{"formula": "Zr₂Hf₂CN", "sg": "Cmmm", "xc": "r2SCAN+D3(BJ)", "DOS near EF (about ±0.4 eV) [states/eV per atom]": 0.481}
{"formula": "Cu₅Sc", "sg": "P6/mmm", "xc": "HSEsol", "DOS near EF (about ±0.4 eV) [states/eV per atom]": 0.412, "shear modulus (VRH average) [GPa]": 49.10, "Hill Young's modulus EH [GPa]": 130.1, "elastic constant C11 [GPa]": 191.2, "elastic constant C12 [GPa]": 87.59, "elastic constant C13 [GPa]": 83.46}
{"formula": "ZrSn3S6Te2", "sg": "Cm", "case": "Br substituting for S (site 2 of 4), 1 in 12", "xc": "TASK", "DOS near EF (about ±0.4 eV) [states/eV per atom]": 0.210}
{"formula": "AuPdLa₂Mg₄", "sg": "Amm2", "case": "Ni-for-Au substitution, sublattice concentration 1/4", "xc": "OFR2", "DOS near EF (about ±0.4 eV) [states/eV per atom]": 0.611}